First-principles data

| crystal | symmetry | system | theory | remark | result | measured |
|---|---|---|---|---|---|---|
| KCu₂TaSe₄ | Ama2 | - | r2SCAN | - | elastic shear modulus 10 GPa; E-modulus 26 GPa | - |
| MgNi₃Be₂ | P6/mmm | - | r2SCAN | - | theoretical density 5.38 g/cm³; signed distance to the hull of all other phases (positive above) 152 meV atom⁻¹; cohesion energy 4.08 eV per atom; density of states at the Fermi energy 0.39 per eV per atom | - |
| SrIr₂SnSi | P4/nmm | - | r2SCAN | - | volume 19.5 Å^3/atom | - |
| Cr₂BeP | P2₁/m | nonmagnetic calculation | r2SCAN | - | theoretical density 5.78 g/cm³; cohesion energy 3.67 eV per atom; density of states at the Fermi energy 0.95 per eV per atom | - |
| Al2CrSe4 | I-4 | - | r2SCAN | - | theoretical density 3.95 g/cm³; signed distance to the hull of all other phases (positive above) 74 meV atom⁻¹; cohesion energy 3.83 eV per atom | - |
| Al2(BO3)F3 | R32 | - | r2SCAN+rVV10 | - | theoretical density 3.64 g/cm³; signed distance to the hull of all other phases (positive above) 39 meV atom⁻¹; cohesion energy 6.17 eV per atom | - |
| indium oxyiodide | Pmmn | orbitals: I In O | r2SCAN+rVV10 | - | theoretical difference between the minimum direct gap and the fundamental band gap of the freestanding monolayer 0.32 eV; monolayer ionization potential 6.06 eV; vacuum level offset ΔE_vac between the two sides of an isolated layer 0.00 eV; theoretical band gap shift of the free-standing single layer relative to the bulk 0.31 eV; 2D magnetization M_2D of a freestanding layer 0 μB per nm² | - |
| Tl₁₀SeI₈ | P1 | - | PBE | - | theoretical density 5.91 g/cm³; signed distance to the hull of all other phases (positive above) 30 meV atom⁻¹; cohesion energy 2.35 eV per atom | - |
| KYPtSn | F4̄3m | - | r2SCAN | - | volume 22.1 Å^3/atom | - |
| ilmenite-type magnesium metastannate | - | - | r2SCAN | - | theoretical density 5.62 g/cm³; signed distance to the hull of all other phases (positive above) 9 meV atom⁻¹; cohesion energy 5.01 eV per atom | - |
| Mn₂CoNi | Imm2 | - | r2SCAN | - | total magnetic moment per atom 0.00 Bohr magnetons per atom | - |
| spinel CdCr2Se4 | Fd-3m | - | r2SCAN+rVV10 | - | conduction band edge spin splitting 0.03 eV | - |
| ZnCrO₃ | P1̄ | - | r2SCAN+rVV10 | - | total magnetic moment per atom 0.40 Bohr magnetons per atom | - |
| NaSiB3 | R-3m | - | PBE | - | total magnetic moment per atom 0.00 Bohr magnetons per atom | - |
| Dy₃Co₁₁B₄ | P6/mmm | - | PBE | 4f moments left out | maximum local magnetic moment 1.67 μ_B; saturation magnetic polarisation J_s 0.39 T; magnitude of the spin polarisation of the Fermi-level density of states 65 %; magnetic energy difference ΔE = E_other − E_FM (lowest-energy other order) 7 meV per magnetic atom | saturation moment per atom = 1.06 μB |
| FeSn₂F₆ | P1 | - | r2SCAN+U | - | theoretical E_gap 2.54 eV | - |
| Hf₃Os₃Be₂Si | P6̄2m | - | r2SCAN | - | total magnetic moment per atom 0.00 Bohr magnetons per atom | - |
| Cs2FeF5 | P4/mmm | - | r2SCAN+U | - | volume 21.9 Å^3/atom | - |
| Sr3CoFeO7 | I4mm | - | r2SCAN | - | formation enthalpy -2.29 eV per atom | - |
| Cs₃RbCd₂O₄ | P2₁ | - | r2SCAN | - | theoretical density 5.52 g/cm³; signed distance to the hull of all other phases (positive above) 6 meV atom⁻¹; cohesion energy 2.86 eV per atom | - |
| Na₂Mn₂Si₂O₇ | C2 | - | PBEsol | - | theoretical density 3.15 g/cm³ | - |
| Li₂CrAs₂ | I4̄2d | - | PBE | - | formation enthalpy -0.33 eV per atom | - |
| AlSiCN | P3m1 | - | HSEsol | - | theoretical smallest direct gap 4.31 eV; theoretical density 3.29 g/cm³ | - |
| cesium cadmium bromide | Imma | gap: HSE06, wavelength: 589, thickness: 500 | r2SCAN+rVV10 with independent particles and HSE06's gap | - | variation of the optical absorption onset with polarisation 0.01 eV; linear absorption coefficient at a wavelength of 589 nm 0.02 per μm; theoretical maximum solar cell efficiency for a film 500 nm thick 11.6 %; high-frequency dielectric constant ε_∞ in the independent-particle approximation 3.76 | - |